DFT results

According to r²SCAN, Zn4HgS4Te (space group R3m) has an average volume per atom of 22.5 Å³ per atom.